Calculated properties

Calculations on a zinc antisite on the gallium site adjacent to nitrogen at the oxygen position (Zn_Ga–N_O) in IGZO [P2/m] (ordered-cation cell, O site, neighbours 2 Ga + 2 Zn, d_avg = 1.99 Å, M = 2 μB (q = 0), M = 1 μB (q = -1), metastable at q = -1) with r²SCAN (remark: one charge is never the lowest (negative U); the pair isn't bound at some charges; such values missed their lab check) yield a Franck–Condon energy E_FC in final charge state 0, from the ground-state geometry of initial charge state -1 of 0.52 eV, a dimensionless Huang–Rhys coupling constant S for the defect relaxing in charge state 0 from its charge -1 geometry of 12, a ħω_eff, charge state q = 0, along the 0/-1 configuration coordinate of 30 meV, a Franck–Condon energy E_FC in final charge state -1, from the ground-state geometry of initial charge state 0 of 0.60 eV, a dimensionless Huang–Rhys coupling constant S for the defect relaxing in charge state -1 from its charge 0 geometry of 14 and a ħω_eff, charge state q = -1, along the 0/-1 configuration coordinate of 32 meV.